cubic Hf2MnCu in No. 225 / DFT-r2SCAN / interband ε2 (0.5 eV) 45 / interband ε2 (0.75 eV) 39 / interband ε2 (1 eV) 30 / interband ε2 (1.25 eV) 33 / interband ε2 (1.5 eV) 25 / interband ε2 (2 eV) 22
tetragonal Sr2Ag3Zn4Ga in No. 115 / DFT-r2SCAN / interband ε2 (3 eV) 4.5 / interband ε2 (5 eV) 3.8
cubic SrAu4Bi in No. 216 / DFT-r2SCAN / interband ε2 (0.5 eV) 32 / interband ε2 (0.75 eV) 14 / interband ε2 (1 eV) 14 / interband ε2 (1.25 eV) 18 / interband ε2 (1.5 eV) 32 / interband ε2 (2 eV) 20
rhombohedral LaY2ScIn4 in No. 166 / DFT-r2SCAN / interband ε2 (3 eV) 11 / interband ε2 (5 eV) 6.6
monoclinic Zr5N2 in No. 15 / DFT-r2SCAN / interband ε2 (3 eV) 12 / interband ε2 (5 eV) 7.3
orthorhombic Ru6Al5Si in No. 65 / DFT-r2SCAN / interband ε2 (3 eV) 12 / interband ε2 (5 eV) 6.4
cubic ScMgPdAl in No. 216 / DFT-r2SCAN / interband ε2 (0.5 eV) 0.19 / interband ε2 (0.75 eV) 0.07 / interband ε2 (1 eV) 8.1 / interband ε2 (1.25 eV) 30 / interband ε2 (1.5 eV) 36 / interband ε2 (2 eV) 24
Ni7Sn2GeAs2 in I4/mmm / DFT-r2SCAN / interband ε2 (0.5 eV) 58 / interband ε2 (0.75 eV) 71 / interband ε2 (1 eV) 49 / interband ε2 (1.25 eV) 50 / interband ε2 (1.5 eV) 34 / interband ε2 (2 eV) 23
monoclinic Zn3Al7 in No. 12 / DFT-r2SCAN / interband ε2 (0.5 eV) 104 / interband ε2 (0.75 eV) 47 / interband ε2 (1 eV) 21 / interband ε2 (1.25 eV) 12 / interband ε2 (1.5 eV) 13 / interband ε2 (2 eV) 40
orthorhombic Cu2Zn4Al in No. 65 / DFT-r2SCAN / interband ε2 (0.5 eV) 38 / interband ε2 (0.75 eV) 46 / interband ε2 (1 eV) 46 / interband ε2 (1.25 eV) 56 / interband ε2 (1.5 eV) 51 / interband ε2 (2 eV) 33
orthorhombic ordered Pd3Ga0.5Al0.5 in No. 65 / DFT-r2SCAN / interband ε2 (3 eV) 12 / interband ε2 (5 eV) 6.6
hexagonal SmPtP in No. 187 / DFT-r2SCAN / interband ε2 (0.5 eV) 15 / interband ε2 (0.75 eV) 20 / interband ε2 (1 eV) 12 / interband ε2 (1.25 eV) 7.9 / interband ε2 (1.5 eV) 18 / interband ε2 (2 eV) 12
SrLa2Te3 in Immm / r2SCAN+rVV10 / interband ε2 (3 eV) 1.9 / interband ε2 (5 eV) 8.4
cubic MgNbMn4 in No. 216 / DFT-r2SCAN / interband ε2 (3 eV) 16 / interband ε2 (5 eV) 8.6
orthorhombic W2MoCoB3 in No. 63 / DFT-r2SCAN / interband ε2 (0.5 eV) 86 / interband ε2 (0.75 eV) 59 / interband ε2 (1 eV) 49 / interband ε2 (1.25 eV) 37 / interband ε2 (1.5 eV) 34 / interband ε2 (2 eV) 28
monoclinic In7Sn2Bi3 in No. 10 / r2SCAN+rVV10 / interband ε2 (3 eV) 9.3 / interband ε2 (5 eV) 1.8
Ca3Cu2Ge4 in C2/m / DFT-r2SCAN / interband ε2 (3 eV) 16 / interband ε2 (5 eV) 6.6
tetragonal Ti8IrPd3 in No. 123 / DFT-r2SCAN / interband ε2 (0.5 eV) 38 / interband ε2 (0.75 eV) 46 / interband ε2 (1 eV) 39 / interband ε2 (1.25 eV) 36 / interband ε2 (1.5 eV) 36 / interband ε2 (2 eV) 28
tetragonal GeSi2P4 in No. 111 / DFT-r2SCAN / interband ε2 (3 eV) 7.0 / interband ε2 (5 eV) 20
tetragonal LaAg2Al4Si in No. 129 / DFT-r2SCAN / interband ε2 (0.5 eV) 51 / interband ε2 (0.75 eV) 40 / interband ε2 (1 eV) 30 / interband ε2 (1.25 eV) 26 / interband ε2 (1.5 eV) 23 / interband ε2 (2 eV) 21
tetragonal MgHf2Pd3 in No. 123 / DFT-r2SCAN / interband ε2 (3 eV) 5.8 / interband ε2 (5 eV) 11
monoclinic La8IrZn2 in No. 12 / DFT-r2SCAN / interband ε2 (3 eV) 11 / interband ε2 (5 eV) 5.3
NbFe9Al2 in P4/mmm / DFT-r2SCAN / interband ε2 (3 eV) 17 / interband ε2 (5 eV) 7.4
cubic ordered Hf0.5Ti0.5Mn in No. 225 / DFT-r2SCAN / interband ε2 (3 eV) 13 / interband ε2 (5 eV) 12